## ordered Hf₀.₇₅Zr₀.₂₅Ru (space group Pmmm)
DFT-PBEsol results
density of states within about 0.4 eV of the Fermi level: 0.309 states/eV per atom

## Ca2Ru2O7 (space group I41/amd), Se substituting for Ru, 1 in 8
DFT-HSE06 results
density of states within about 0.4 eV of the Fermi level: 0.295 states/eV per atom

## Mg5PdIn (space group P4/mmm)
DFT-r2SCAN results
lattice constant a: 4.572 Å
lattice constant c: 7.072 Å

## LiTaCoAl (space group F4̄3m)
DD-RSH-CAM results
remark: doubtful: the cells may be in different spin or electronic states, so their differences needn't come from the stated change
theoretical widest gap near the Fermi level: 1.006 eV
theoretical gap between filled and empty levels: 1.006 eV

## Cs₂NH₅(010) surface (space group Cm), film thickness 8.8 Å
sX-LDA results
remark: doubtful: it includes the strain energy of another functional's geometry
surface energy: 0.18 J/m²

## Heusler NbNi₂Sn(110) surface, film thickness 8.7 Å
r2SCAN+rVV10 results
work function: 4.61 eV

## Fe₄Co₃Pd (space group I4/mmm), Ru replacing Co (next to 4 Co and 8 Fe), site fraction 1/12
DFT-r2SCAN results
density of states within about 0.4 eV of the Fermi level: 0.610 states/eV per atom
spin polarisation near the Fermi level: -55.94 %
net spin moment of the cell: 71.81 μB
largest spin moment on one atom: 3.186 μB

## HfIrCu4 (space group F-43m), Au substituting for Ir, 1 in 4
DFT (LDA) results
substitution energy: -0.31 eV